Li2SbNbO6 [R-3]
functional: GGA-PBEsol
electron band mass: 0.73 m₀

orthorhombic NbPO$_5$, uniaxial [100] strain of +2%, laterally clamped
functional: GGA-PBEsol
remark: doubtful
electron band mass: 0.82 m₀